SnS2, isolated sheet by PET-OMat-S+D3(BJ) (machine-learned potential) => lowest optical phonon at the zone centre (negative if imaginary) 190.9 cm⁻¹
SnSi5 (#156) by PBE => lowest optical phonon at the zone centre (negative if imaginary) 66.99 cm⁻¹